First-principles data

When Te7Se2 [P1] is calculated with DFT-PBE, the average distance d_avg from Se to the 2 nearest atoms is 2.678 Å.